CF₃CHCHC(CF₃)O* → CF₃CCHC(CF₃)O* + H* on the Al-terminated θ-CuAl₂(001) surface by harmonic transition-state theory on RPBE//rev-vdW-DF2 => decadic logarithm of the forward rate coefficient in s⁻¹ at 200 °C -0.5, decadic logarithm of the forward rate coefficient in s⁻¹ at 300 °C 2.0, decadic logarithm of the forward rate coefficient in s⁻¹ at 400 °C 3.8, log10 of the reaction probability per gas-surface collision at 300 °C -2.1
1,3-cyclohexadiene dissociation (C6H8* → cyclo-CH₂CHCHCHCHCH* + H*) on Mo(110), chd: 1,3-cyclohexadiene by harmonic transition-state theory on rev-vdW-DF2 (remark: this method missed its lab check on barriers) => decadic logarithm of the forward rate coefficient in s⁻¹ at 200 °C 11.7, decadic logarithm of the forward rate coefficient in s⁻¹ at 300 °C 12.0, decadic logarithm of the forward rate coefficient in s⁻¹ at 400 °C 12.2, base-10 logarithm of the per-site reverse rate constant in s⁻¹ at 300 °C and unit coverages 5.7, log10 of the reaction probability per gas-surface collision at 300 °C 0.0
H atom transfer from adsorbed SiHBr to the Si-terminated NbSi₂(101̄2) surface, leaving SiBr* by harmonic transition-state theory on rev-vdW-DF2 (remark: this method missed its lab check on barriers) => decadic logarithm of the forward rate coefficient in s⁻¹ at 200 °C 13.0, decadic logarithm of the forward rate coefficient in s⁻¹ at 300 °C 13.1, decadic logarithm of the forward rate coefficient in s⁻¹ at 400 °C 13.1, base-10 logarithm of the per-site reverse rate constant in s⁻¹ at 300 °C and unit coverages 9.3
cyclo[CCCH₂CH₂CCCH₂CH]_ads → cyclo[CCCH₂CH₂CCCHCH]_ads + H_ads at the ruthenium (0001) surface by harmonic transition-state theory on optB88-vdW//rev-vdW-DF2 (remark: the same calculation in rev-vdW-DF2 missed its lab check on barriers) => decadic logarithm of the forward rate coefficient in s⁻¹ at 200 °C 5.9, decadic logarithm of the forward rate coefficient in s⁻¹ at 300 °C 7.2, decadic logarithm of the forward rate coefficient in s⁻¹ at 400 °C 8.2, base-10 logarithm of the per-site reverse rate constant in s⁻¹ at 300 °C and unit coverages 3.9
SiHI₂(a) → SiI₂(a) + H(a) on NiSi(111)-Ni/Si by harmonic transition-state theory on RPBE//rev-vdW-DF2 (remark: the surface itself rearranges; no saddle, as the path falls straight to the products) => decadic logarithm of the forward rate coefficient in s⁻¹ at 200 °C 10.7, decadic logarithm of the forward rate coefficient in s⁻¹ at 300 °C 11.1, decadic logarithm of the forward rate coefficient in s⁻¹ at 400 °C 11.4
the reaction AlH2(Me-amd)* → AlH2* + Me-amd* on Al/Ni-terminated NiAl(110), Me-amd: N,N'-dimethylacetamidinate by harmonic transition-state theory on r2SCAN+rVV10//rev-vdW-DF2 (remark: the same calculation in rev-vdW-DF2 missed its lab check on barriers) => decadic logarithm of the forward rate coefficient in s⁻¹ at 200 °C 2.0, decadic logarithm of the forward rate coefficient in s⁻¹ at 300 °C 3.4, decadic logarithm of the forward rate coefficient in s⁻¹ at 400 °C 4.4, base-10 logarithm of the per-site reverse rate constant in s⁻¹ at 300 °C and unit coverages 11.4, log10 of the reaction probability per gas-surface collision at 300 °C 0.0
IrO* → Ir* + O* on Ir(111) by harmonic transition-state theory on r2SCAN+rVV10//rev-vdW-DF2 (remark: the same calculation in rev-vdW-DF2 missed its lab check on barriers; a much lower path may exist) => decadic logarithm of the forward rate coefficient in s⁻¹ at 200 °C -6.8, decadic logarithm of the forward rate coefficient in s⁻¹ at 300 °C -3.4, decadic logarithm of the forward rate coefficient in s⁻¹ at 400 °C -1.1, base-10 logarithm of the per-site reverse rate constant in s⁻¹ at 300 °C and unit coverages 6.0
cyclo[CH(SiCl₃)CHCHCHCH]* → cyclo[CH(SiCl₂)CHCHCHCH]* + Cl* on the Si-terminated (110) surface of Mo₃Si by harmonic transition-state theory on r2SCAN+rVV10//rev-vdW-DF2 (remark: the same calculation in rev-vdW-DF2 missed its lab check on barriers; DFT didn't follow the whole path) => decadic logarithm of the forward rate coefficient in s⁻¹ at 200 °C 5.6, decadic logarithm of the forward rate coefficient in s⁻¹ at 300 °C 7.0, decadic logarithm of the forward rate coefficient in s⁻¹ at 400 °C 7.9, base-10 logarithm of the per-site reverse rate constant in s⁻¹ at 300 °C and unit coverages -5.7, log10 of the reaction probability per gas-surface collision at 300 °C -4.5
surface step H₂O* + F* → HF* + OH* on the (111) face of rhodium by harmonic transition-state theory on optB88-vdW//rev-vdW-DF2 (remark: the same calculation in rev-vdW-DF2 missed its lab check on barriers; a lower minimum lies just before the saddle) => log10 of the forward reaction rate per site in s⁻¹ at unit coverages and 200 °C 11.3, log10 of the forward reaction rate per site in s⁻¹ at unit coverages and 300 °C 11.6, log10 of the forward reaction rate per site in s⁻¹ at unit coverages and 400 °C 11.8
H atom transfer from adsorbed CH₃CH₂CH₂ to the Si-terminated TaSi₂(101̄2) surface, leaving CH₃CH₂CH* by harmonic transition-state theory on optB88-vdW//rev-vdW-DF2 (remark: the same calculation in rev-vdW-DF2 missed its lab check on barriers) => decadic logarithm of the forward rate coefficient in s⁻¹ at 200 °C 5.7, decadic logarithm of the forward rate coefficient in s⁻¹ at 300 °C 7.0, decadic logarithm of the forward rate coefficient in s⁻¹ at 400 °C 7.9, base-10 logarithm of the per-site reverse rate constant in s⁻¹ at 300 °C and unit coverages 8.1
decomposition of adsorbed SiClOCH(CH₂N(CH₃)₂)(CH₃) to adsorbed SiOCH(CH₂N(CH₃)₂)(CH₃) and an adsorbed chlorine atom on the silicon-terminated (111) surface of NiSi₂ by harmonic transition-state theory on optB88-vdW//rev-vdW-DF2 (remark: the same calculation in rev-vdW-DF2 missed its lab check on barriers) => decadic logarithm of the forward rate coefficient in s⁻¹ at 200 °C 10.4, decadic logarithm of the forward rate coefficient in s⁻¹ at 300 °C 10.9, decadic logarithm of the forward rate coefficient in s⁻¹ at 400 °C 11.2, base-10 logarithm of the per-site reverse rate constant in s⁻¹ at 300 °C and unit coverages 8.6
CH₃NCH* dissociation into CH₃N* and CH* on Co(0001) by harmonic transition-state theory on optB88-vdW//rev-vdW-DF2 (remark: the same calculation in rev-vdW-DF2 missed its lab check on barriers; the barrier may be too low, as DFT didn't follow the whole path) => decadic logarithm of the forward rate coefficient in s⁻¹ at 200 °C 3.7, decadic logarithm of the forward rate coefficient in s⁻¹ at 300 °C 5.4, decadic logarithm of the forward rate coefficient in s⁻¹ at 400 °C 6.5, base-10 logarithm of the per-site reverse rate constant in s⁻¹ at 300 °C and unit coverages 1.2
dissociation of Rh(CH₃CH(CH₂)CH₃)F₃* into RhF₃* and CH₃CH(CH₂)CH₃* on Al/Rh-terminated RhAl(110) by harmonic transition-state theory on RPBE//rev-vdW-DF2 (remark: an earlier saddle may be higher) => decadic logarithm of the forward rate coefficient in s⁻¹ at 200 °C 1.6, decadic logarithm of the forward rate coefficient in s⁻¹ at 300 °C 3.6, decadic logarithm of the forward rate coefficient in s⁻¹ at 400 °C 5.1, base-10 logarithm of the per-site reverse rate constant in s⁻¹ at 300 °C and unit coverages 11.2
AlH(N(CH₃)₂)* → AlH* + N(CH₃)₂* on Al/Co-terminated CoAl(110) by harmonic transition-state theory on RPBE//rev-vdW-DF2 => decadic logarithm of the forward rate coefficient in s⁻¹ at 200 °C -6.8, decadic logarithm of the forward rate coefficient in s⁻¹ at 300 °C -3.7, decadic logarithm of the forward rate coefficient in s⁻¹ at 400 °C -1.5, base-10 logarithm of the per-site reverse rate constant in s⁻¹ at 300 °C and unit coverages 8.7
SiH₃Cl_ad → SiH₂Cl_ad + H_ad on δ-Ni₂Si (100) (Ni-terminated, axes b < a < c) by harmonic transition-state theory on optB88-vdW//rev-vdW-DF2 (remark: the same calculation in rev-vdW-DF2 missed its lab check on barriers; it probably has a faster way to split) => decadic logarithm of the forward rate coefficient in s⁻¹ at 200 °C 12.8, decadic logarithm of the forward rate coefficient in s⁻¹ at 300 °C 12.9, decadic logarithm of the forward rate coefficient in s⁻¹ at 400 °C 12.9, base-10 logarithm of the per-site reverse rate constant in s⁻¹ at 300 °C and unit coverages 10.4, log10 of the reaction probability per gas-surface collision at 300 °C 0.0
CHCHCHC(ads) → CCHCHC(ads) + H(ads) on Al-terminated γ-TiAl(110) by harmonic transition-state theory on RPBE//rev-vdW-DF2 => decadic logarithm of the forward rate coefficient in s⁻¹ at 200 °C 7.5, decadic logarithm of the forward rate coefficient in s⁻¹ at 300 °C 8.6, decadic logarithm of the forward rate coefficient in s⁻¹ at 400 °C 9.3, base-10 logarithm of the per-site reverse rate constant in s⁻¹ at 300 °C and unit coverages 5.5
bond scission of adsorbed CHOH that gives CH* and OH* on the Al-terminated (100) surface of RuAl by harmonic transition-state theory on optB88-vdW//rev-vdW-DF2 (remark: the same calculation in rev-vdW-DF2 missed its lab check on barriers) => decadic logarithm of the forward rate coefficient in s⁻¹ at 200 °C 13.0, decadic logarithm of the forward rate coefficient in s⁻¹ at 300 °C 13.1, decadic logarithm of the forward rate coefficient in s⁻¹ at 400 °C 13.1, base-10 logarithm of the per-site reverse rate constant in s⁻¹ at 300 °C and unit coverages -0.8
reaction SiBr* + H* → HBr* + Si* on Si-terminated C49-TiSi2(021) (axes a < c < b) by harmonic transition-state theory on r2SCAN+rVV10//rev-vdW-DF2 (remark: the same calculation in rev-vdW-DF2 missed its lab check on barriers) => log10 of the forward reaction rate per site in s⁻¹ at unit coverages and 200 °C -5.1, log10 of the forward reaction rate per site in s⁻¹ at unit coverages and 300 °C -1.9, log10 of the forward reaction rate per site in s⁻¹ at unit coverages and 400 °C 0.3, base-10 logarithm of the per-site reverse rate constant in s⁻¹ at 300 °C and unit coverages 11.6
surface step CH₃C* + O* → CH₂C* + OH* on the (111) face of copper by harmonic transition-state theory on rev-vdW-DF2 (remark: this method missed its lab check on barriers) => log10 of the forward reaction rate per site in s⁻¹ at unit coverages and 200 °C 5.0, log10 of the forward reaction rate per site in s⁻¹ at unit coverages and 300 °C 6.3, log10 of the forward reaction rate per site in s⁻¹ at unit coverages and 400 °C 7.2, base-10 logarithm of the per-site reverse rate constant in s⁻¹ at 300 °C and unit coverages 3.3
elementary step *PF → *F + *P on the Si-terminated (111) surface of CoSi₂ by harmonic transition-state theory on RPBE//rev-vdW-DF2 => decadic logarithm of the forward rate coefficient in s⁻¹ at 200 °C 8.4, decadic logarithm of the forward rate coefficient in s⁻¹ at 300 °C 9.1, decadic logarithm of the forward rate coefficient in s⁻¹ at 400 °C 9.7, base-10 logarithm of the per-site reverse rate constant in s⁻¹ at 300 °C and unit coverages 3.6
the reaction Ta((CH3)3CN)(N(CH3)2)* → Ta((CH3)3CN)* + N(CH3)2* on Al-terminated Al3Ta(110) by harmonic transition-state theory on r2SCAN+rVV10//rev-vdW-DF2 (remark: the same calculation in rev-vdW-DF2 missed its lab check on barriers; an earlier saddle may be higher) => decadic logarithm of the forward rate coefficient in s⁻¹ at 200 °C -0.5, decadic logarithm of the forward rate coefficient in s⁻¹ at 300 °C 1.8, decadic logarithm of the forward rate coefficient in s⁻¹ at 400 °C 3.4, base-10 logarithm of the per-site reverse rate constant in s⁻¹ at 300 °C and unit coverages 9.2
MoCl₂_ads + H_ads → MoCl_ads + HCl_ads on the Si termination of hexagonal MoSi₂(101̄1) by harmonic transition-state theory on RPBE//rev-vdW-DF2 (remark: a bond is so stretched that an adsorbate may be little more than its pieces; the saddle is only one stage's, and another may be higher; the path may not begin at the reactant's pose; DFT didn't follow the whole path) => log10 of the forward reaction rate per site in s⁻¹ at unit coverages and 200 °C 0.7, log10 of the forward reaction rate per site in s⁻¹ at unit coverages and 300 °C 2.9, log10 of the forward reaction rate per site in s⁻¹ at unit coverages and 400 °C 4.4